{"formula": "rutile SnO2(110), hydroxylated with 4.7 terminal OH/nm² and 4.7 bridging OH/nm²", "case": "reaction O-ZnMe* + H2O → O-Zn(OH)* + CH4 (co-reactant's ligand exchange; following O-H* + ZnMe2 → O-ZnMe* + CH4; the grafted Zn is bonded to one O and one OH of the surface), surface cell area 1.29 nm²", "xc": "rev-vdW-DF2//r2SCAN+rVV10", "remark": "not checked against measurements; other bonds change too; sensitive to the slab's thickness", "reaction energy (from the separated reactants to the separated products) [eV]": -0.75, "reaction energy (from the separated reactants to the adsorbed products, before desorption) [eV]": -0.97, "desorption energy of the gaseous product [eV]": 0.21}
{"formula": "RhO(CH2CHCHCH2)(ads) → RhO(ads) + CH2CHCHCH2(ads) on Rh(100)", "xc": "RPBE//rev-vdW-DF2", "activation barrier from the adsorbed reactant [eV]": 0.52}
{"formula": "HCOOH* dissociation to CHOH* + O* on CO/Mo(321) with 9.0 CO species/nm²", "case": "1.11 nm² surface supercell", "xc": "r2SCAN+rVV10//rev-vdW-DF2", "remark": "the same calculation in rev-vdW-DF2 missed its lab check on clean surfaces' barriers; the layer has a lower arrangement that the search missed; the barrier may be too high, as the path starts above the reactants' lowest state; the layer rearranges into a higher form than its reference, and a lower one may exist; the search may have missed a lower arrangement of the layer; any barrier to entering the layer is left out", "energy of the transition state relative to the gas-phase reactant [eV]": -0.66}
{"formula": "clean gold (111) surface", "case": "ordered monolayer of the phosphonic acid C7H9O3P (R-PO(OH)2 → RPO3H* + ½ H2, R = benzyl), coverage 3.92 molecules nm⁻², 2 per surface cell", "xc": "rev-vdW-DF2", "remark": "this kind of calculation missed its lab check; such tilts were far too large; without the herringbone reconstruction", "mean tilt of the tails from the surface normal [degrees]": 49}
{"formula": "OH-terminated amorphous SiO2 (4.1 OH nm⁻²)", "case": "band of the Si-O stretch of O bonded to Hf and Si (mixed with the Si-O stretch of OH bonded to Si; antisymmetric Hf-O stretch of O bonded to Hf and Si; the lower in wavenumber of 2 such; one mode per cell) at the reacting site after the step O-H* + O-HfCl3* → (O)2HfCl2* + HCl (earlier: HfCl4 binds at O-H and loses Cl as HCl), 1.5 nm² supercell", "xc": "r2SCAN+rVV10", "remark": "such values missed their lab check in r2SCAN+rVV10; one small patch, and a learned potential made the glass; the product may have lower forms", "harmonic wavenumber [cm-1]": 987}
{"formula": "the product complex of the gas-phase abstraction MoH2(EtCp)2 + O → MoH(EtCp)2 + OH", "case": "triplet", "xc": "r2SCAN-D4//ωB97X-D3(BJ)", "remark": "not checked against measurements", "enthalpy at 298 K relative to the separated reactants [kJ/mol]": -383.7}
{"formula": "amorphous InGaO_x (In/Ga = 2/1)", "case": "O atom (bonded to 2 In and 2 Ga; 2.51 Å from the defect) at interstitial H (charge -1; as H on metal; nearest metals In at 1.9 Å, In at 2.0 Å, In at 2.3 Å, Ga at 3.2 Å and In at 3.3 Å)", "xc": "DFT-r2SCAN", "remark": "such values missed their lab check; a learned potential made the glass; usually not the lowest form at this charge", "quadrupole coupling C_Q of ¹⁷O [MHz]": -1.80, "field-gradient asymmetry η": 0.76}
{"formula": "amorphous InGaO_x (In/Ga = 1/5)", "case": "O atom (neighbours Ga at 1.86 Å (which has 4 O), Ga at 1.91 Å (5 O), In at 2.14 Å (6 O); 3.73 Å from the defect) at an O vacancy (charge +2; the missing O was bonded to 1 In and 2 Ga; nearest metals Ga at 2.5 Å, In at 2.7 Å, In at 3.4 Å, Ga at 3.6 Å and Ga at 3.7 Å), 1 eV broadening applied, energy calibrant: measured ZnO peak", "xc": "r2SCAN with a full core hole", "remark": "not checked against measurements; a learned potential made the glass; includes a lasting rearrangement of the glass", "peak cross-section of the O K-edge absorption (1st of 3 peaks) [Mb]": 0.99, "peak cross-section of the O K-edge absorption (2nd of 3 peaks) [Mb]": 0.84, "peak cross-section of the O K-edge absorption (3rd of 3 peaks) [Mb]": 0.89}
{"formula": "OsSi", "sg": "Pm-3m, cubic", "case": "freestanding 0.48-nm-diameter nanowire oriented along the [110] direction, 6-atom Os3Si3 repeat unit", "xc": "PBEsol on rescaled r2SCAN geometries", "remark": "not checked against measurements; partly reconstructed from the ideal cut", "excess energy over the bulk crystal (0 K) [eV/atom]": 1.915, "excess energy per nominal surface area (0 K) [J/m²]": 2.92}
{"formula": "Si(100)-(2×1), with one H on each dimer atom", "case": "reaction Si-H* + AlCl3 → Si-Cl* + AlHCl2 (ligand's swap with surface hydrogen), 1.18 nm² cell", "xc": "r2SCAN+rVV10", "change in the cell's outward dipole (at the transition state, from the surface before the step) [e Å]": -0.35, "Hirshfeld charge of the reacting Si atom (at the transition state) [e]": 0.12, "Hirshfeld charge of the reacting H atom (at the transition state) [e]": -0.12, "Hirshfeld charge of the reacting Al atom (at the transition state) [e]": 0.35, "Hirshfeld charge of the reacting Cl atom (at the transition state) [e]": -0.05, "change in the cell's outward dipole (after the step, with any gaseous product gone, from the surface before the step) [e Å]": -0.13}
{"formula": "extra cobalt atom in amorphous SiOₓ where x = 1.75", "case": "q = 0, average of the lowest-energy sites of the cells", "xc": "HSE06 on r2SCAN geometries", "remark": "not checked against measurements; the glass is a bond-switching model", "solution energy (against a free Co atom) [eV]": -0.47}
{"formula": "the gas-phase dissociative ionization e⁻ + BMe2(dmp) → BMe(dmp)⁺ + CH3 + 2 e⁻", "case": "dmp: 3-dimethylaminopropyl", "xc": "PBE0-D3(BJ)//ωB97X-D3(BJ)", "remark": "not checked against measurements", "thermochemical threshold energy at 0 K [eV]": 8.05}